DFT results

hafnium oxide HfO₂ (Pca2₁), Sc-on-Hf substitution paired with a N-on-O substitution, S = 1/2 center of charge +1 and roughly C1 symmetry, on the O site coordinated by 3 Hf at 2.10 Å on average by HSE (remark: the electron may be partly the host's own) → integrated spin density summed over all Hf sites 0.01 electrons, integrated spin density summed over all N sites 0.78 electrons, integrated spin density summed over all O sites 0.21 electrons, integrated spin density summed over all Sc sites 0.00 electrons
a-Ga-Zn-O (cation ratio Ga:Zn = 1:2), O atom (bonded to 1 Ga and 2 Zn; 2.55 Å from the defect) at interstitial H (charge -1; as H on metal; nearest metals Zn at 1.7 Å, Zn at 1.8 Å, Zn at 1.9 Å, Zn at 2.6 Å and Zn at 3.3 Å) by r²SCAN (remark: such values missed their lab check; a learned potential made the glass; usually not the lowest form at this charge) → ¹⁷O NMR quadrupolar coupling parameter C_Q 4.65 MHz, quadrupole asymmetry parameter η 0.33
gallium antimonide GaSb (F4̄3m), Be interstitial at the Sb-core 30° Shockley partial dislocation, Burgers vector 1/6⟨112⟩, line along ⟨110⟩, glide plane (111), core structure: glide set, with its core atoms paired along the line, one defect per 17.3 Å of line by HSE06 on r2SCAN geometries (remark: the same calculation in r2SCAN missed its lab check in Si; an electronic state is unsure) → dislocation binding energy for a Fermi level 0.1 eV above the valence band maximum, positive if attractive 0.72 eV, dislocation binding energy for a Fermi level 0.65 eV above the valence band maximum, positive if attractive 0.84 eV
Ni(CO)₄ on the Ni-terminated (100) surface of δ-Ni₂Si (axes b < a < c) bearing 4.8 I atoms per nm², in-plane cell area 1.05 nm² by rev-vdW-DF2 (remark: the layer rearranges into a higher form than its reference, and a lower one may exist; it may split as it lands) → shortest Ni-Si distance (adsorbate Ni, surface Si) 2.46 angstrom, shortest bond between an Ni atom of the adsorbate and an Ni atom of the surface 2.58 angstrom, shortest C-Ni distance (adsorbate C, surface Ni) 1.83 angstrom, maximum Ni–C bond distance in the adsorbate 2.13 angstrom, maximum C–O bond distance in the adsorbate 1.19 angstrom
polar orthorhombic (Pca21) ZrO2 with In on 6.25% of the cation sites and compensating vacancies on 1.56% of the O sites, (001) film at -2% biaxial strain, one quasi-random Zr30In2O63 cell, uniform polarization reversal through the tetragonal structure by HSE06 on r2SCAN+rVV10 geometries → computed bandgap energy (at the transition state) 5.01 eV
adsorbed Ta cluster of size n = 6 on Pt(111), lowest in energy among the heaped or upright isomers by r2SCAN+rVV10 (remark: the program warned about an electronic state) → smallest Ta-Ta separation within the cluster 2.61 angstrom, closest contact with a surface Pt atom 2.45 angstrom, net atomic charge summed over the cluster, Bader method 4.44 e, m_s of the cluster (Hirshfeld, net) 0.0 Bohr magnetons, cluster–support adhesion energy, E_adh (gas-phase cluster fixed in the adsorbed geometry as reference, positive for binding) 24.92 eV
ordered Hf₀.₅Zr₀.₅O₂ (Pc), O vacancy paired with a Mg-on-Hf substitution, O site, 2 Hf + 1 Zr neighbours at a mean 2.11 Å, net moment 1 μB at charge -1 and 0 μB at charge -2, metastable form at charge -2 by HISS (remark: the host also self-traps holes; such values missed their lab check) → FWHM at 0 K of the luminescence from hole capture by a centre of charge -2 0.52 eV
wurtzite GaN, N interstitial paired with a Sc-on-Ga substitution, charge 0, spin 1/2, about C1 symmetry, nucleus: N with 1 N at 1.34 Å, 1 Ga at 1.84 Å and 1 Sc at 2.01 Å, part of the defect and with the most spin by PBEsol on HSE06 geometries → ¹⁴N Fermi contact hyperfine constant 14.5 MHz, ¹⁴N anisotropic hyperfine constant b (A∥ = a + 2b) 27.2 MHz, ¹⁴N NQCC -3.73 MHz, spin density integrated over the atom's Voronoi cell 0.537 electrons
α-cristobalite SiO₂(101) surface with 4.9 single silanol groups per nm², band of the antisymmetric C-H stretch of CH3 bonded to C (2 modes per cell) at the reacting site after the step O-H* + SiMe3(OEt) → O-SiMe2(OEt)* + CH4, in-plane cell area of 1.6 nm² by GGA-PBEsol (remark: the product may have lower forms) → mean bond length ⟨r⟩ of the stretching bonds 1.102 angstrom
beta-Ga₂O₃ (C2/m), S-on-O substitution, threefold-coordinated O site with two octahedral Ga neighbors, charge state +2, S relaxed off-site by HSE → closest S···O contact distance among O atoms adjacent to S or to its site before relaxation 1.66 angstrom, S–O stretching force constant for the nearest O among the neighbors of S and of its initial site 21.1 eV/Å², closest S···Ga contact distance among Ga atoms adjacent to S or to its site before relaxation 2.25 angstrom, S–Ga stretching force constant for the nearest Ga among the neighbors of S and of its initial site 9.4 eV/Å², interatomic distance from S to its 2nd nearest Ga among the neighbours of S and of its original site 2.35 angstrom, k_stretch(S–Ga) for the 2nd nearest Ga neighbouring S or its starting site 5.9 eV/Å²
C vacancy with added 2 H near the interface of nitrided SiO2 on the polar faces of 4H-SiC, 3.8 Å from interface 1 into the 4H-SiC, Si-face (0001) 4H-SiC in contact with nitrided SiO₂ by HISS (remark: one site in one model; not checked against measurements) → total detachment energy of 2 H to free atoms at unchanged charge state +2 4.92 eV, total detachment energy of 2 H to free atoms at unchanged charge state +1 4.92 eV, total detachment energy of 2 H to free atoms at unchanged charge state 0 4.96 eV, total detachment energy of 2 H to free atoms at unchanged charge state -1 4.62 eV, total detachment energy of 2 H to free atoms at unchanged charge state -2 4.03 eV, binding energy (positive if bound) relative to 2 free H atoms (Fermi level at the VBM of 4H-SiC) 4.92 eV
an extra Pt atom in amorphous W36Si14N50, relaxed from the largest voids, mean over sites by PBEsol on r2SCAN geometries (remark: not checked against measurements; a learned potential made the glass; the glass settled further at some sites) → solution energy referenced to bulk Pt 0.43 eV
reaction AlCpI2* → AlCpI* + I* on Al-terminated Ni2Al3(10-11) by RPBE//rev-vdW-DF2 (remark: this method puts whole depositions too far uphill; an adsorbate's ring lies on the surface, and has nearly left its metal) → reaction energy with each species adsorbed separately -0.41 eV
solid Sn(C16H36N3O)2 (C16H36N3O has SMILES CC(C)(C)NCC([O-])(CNC(C)(C)C)CNC(C)(C)C), molecular crystal, space group P21/c, 4 formula units per primitive cell by rev-vdW-DF2 (remark: this method missed its lab check on differences between like compounds; this functional's sublimation energies depend on the pseudopotentials) → static energy of sublimation ΔE_sub, phonons and molecular vibrations excluded 170.0 kJ mol⁻¹, ΔH_sub(298 K) estimated as ΔE_static − 2RT 165.1 kJ mol⁻¹, E_coh (relative to isolated molecules at the in-crystal geometry) 174.4 kJ mol⁻¹, molecular relaxation energy (gas-phase minimum minus isolated molecule at its crystal geometry) -4.4 kJ mol⁻¹
bare beta-Mo₂N(001), etch step NF3(g) → 3 F (each on 1 Mo) + N (on 5 Mo) (NF3 breaking its N-F bond), surface area of 1.44 nm² per cell by RPBE//r2SCAN+rVV10 (remark: not checked against measurements; its electronic state is in doubt; r2SCAN+rVV10's magnetism here may be an artefact; the surface is metastable, as it has a lower form) → reaction energy from the separated reactants to the product -9.73 eV
amorphous Si3N4 with 4.3 F and 4.3 NH per nm², surface N atom (bonded to H and Si, and to C of the adsorbate; 0.2 Å below the adsorbate-free surface's top heavy atom) beside reacted CO (inserted into a surface Si-N bond), coverage 0.86 per nm² by r2SCAN ΔSCF on r2SCAN+rVV10 geometries (remark: its lab check passed, but had no case like this; one small patch, and a learned potential made the glass; the surface is metastable, as it has a lower form; other products may be lower) → binding energy E_b of the nitrogen 1s level with respect to the vacuum level of the surface without adsorbates (calibrated to one measured line) 403.92 eV, N 1s BE shift from the substrate signal 1.10 eV, N 1s core-level shift excluding final-state screening, relative to the same line of the substrate 0.62 eV, final-state component of the N 1s CLS (referenced to the substrate line) 0.48 eV